HNMe2 adsorbed on bare Ge(111), with adatoms and rest atoms (2×2), molecular adsorbate, areal density 0.60 nm⁻² by r²SCAN+rVV10 → closest bonding distance of adsorbate N to surface Ge 2.25 angstrom, largest change in C–N bond distance upon adsorption 0.016 angstrom